Calculated properties

Formula & Space group & Theory & Result \\
\hline
orthorhombic NiO$_{5}$Ti$_{2}$ & Cmcm & r2SCAN+U & Neel temperature 11 K; mean field temperature 24 K; Curie Weiss temperature 7.6 K; magnon bandwidth 10 meV; fastest magnon speed 1.7 km/s; slowest magnon speed 0.13 km/s \\
Cu2PuCl8 & P-1 & r2SCAN+U+rVV10 & nearest neighbours (Cu–Cl) 2.25 Å; nearest neighbours (Pu–Cl) 2.55 Å \\